GGA-PBEsol predicts that a neutral Sr monovacancy (site 2 of 2) in Sr3FeCu2O9 (space group P-3) (45-atom cell, from the pure elements) has a formation energy of 9.1 eV. GGA-PBEsol gives a neutral Pt vacancy (next to 4 Fe, 4 Ni and 4 Pt) in Fe2CoPt3Ni2 (space group Pmmm) (32-atom cell, from the pure elements) a formation energy of 2.1 eV. GGA-PBEsol predicts that a neutral Cd monovacancy in CdHgZn2S4 (space group P-42m) (32-atom cell, from the pure elements) has a formation energy of 3.5 eV. r²SCAN+D3(BJ) predicts that a neutral In-on-La antisite in CaLa2InO (space group P4/mmm) (30-atom cell, from the pure elements) has a formation energy of 1.6 eV. r²SCAN+SOC predicts that a neutral Ga-on-Rh antisite in Ir2RhGa6 (space group P-3m1) (36-atom cell, from the pure elements) (remark: doubtful) has a formation energy of 1.4 eV. DFT-LDA predicts that the neutral H interstitial in Ti2Ir9Ni (space group P4/mmm) (48-atom cell, from the pure elements) (remark: doubtful: it includes the strain energy of another functional's geometry) has a formation energy of -0.4 eV. r²SCAN predicts that a neutral Y monovacancy (site 2 of 3) in Y5TeSe5 (space group P-1) (33-atom cell, from the pure elements) has a formation energy of 1.5 eV. PET-OMat-S (machine-learned potential) predicts that a neutral Ni monovacancy (4-fold site) in La2Ni3IrGe4 (space group P4mm) (30-atom cell, from the pure elements) has a formation energy of 0.8 eV. DFT-LDA gives a neutral Ca-on-Cu antisite (4-fold site) in Ca2Cu3ZnGe4 (space group P-4m2) (30-atom cell, from the pure elements) (remark: doubtful: it includes the strain energy of another functional's geometry) a formation energy of 0.1 eV. HSE gives a neutral Cl vacancy in a sheet of AgBrCl (36-atom cell, from the pure elements) (remark: doubtful: it includes the strain energy of another functional's geometry) a formation energy of 0.2 eV. r²SCAN predicts that a neutral Y monovacancy in Y2Fe3Al (space group R-3m) (24-atom cell, from the pure elements) has a formation energy of 1.7 eV. r²SCAN gives a neutral Ir-on-Fe antisite (next to 4 Fe and 4 Ir) in TiFe2Ir (space group F-43m) (32-atom cell, from the pure elements) (remark: doubtful: it includes the strain energy of another functional's geometry) a formation energy of 0.8 eV.